Simulation summary

When a near-interface oxygen interstitial in SiO2/Si(001) model 2 (2.4 Å into the Si from interface 1, bonded to 2 Si at charge 0) is calculated with r2SCAN meta-GGA (remark: one site in one model; shallow levels aren't counted), the stable charge state throughout the Si band gap is 0.00 e.